Computed values

crystal & theory & remark & result \\
\hline
Mo(110) surface reaction step MoF$_{5}$(s) + AlH$_{2}$(s) → MoF$_{4}$(s) + AlH$_{2}$F(s), with (s) denoting an adsorbed surface species & harmonic transition-state theory on rev-vdW-DF2 & this method missed its lab check on barriers & log10 of the forward reaction rate per site in s⁻¹ at unit coverages and 200 °C 7.7; log10 of the forward reaction rate per site in s⁻¹ at unit coverages and 300 °C 8.3; log10 of the forward reaction rate per site in s⁻¹ at unit coverages and 400 °C 8.8; log10 k$_{b}$ (s⁻¹ per site, unit coverages) at 300 °C -4.0 \\
cyclo[C(C(CH$_{2}$)$_{2}$)CCHC(CH$_{3}$)CHCH]* → cyclo[C(C(CH)(CH$_{2}$))CCHC(CH$_{3}$)CHCH]* + H* on Ru(10-15) & harmonic transition-state theory on r2SCAN+rVV10//rev-vdW-DF2 & the same calculation in rev-vdW-DF2 missed its lab check on barriers & decadic logarithm of the forward rate coefficient in s⁻¹ at 200 °C 8.9; decadic logarithm of the forward rate coefficient in s⁻¹ at 300 °C 9.7; decadic logarithm of the forward rate coefficient in s⁻¹ at 400 °C 10.3; log10 k$_{b}$ (s⁻¹ per site, unit coverages) at 300 °C 5.0 \\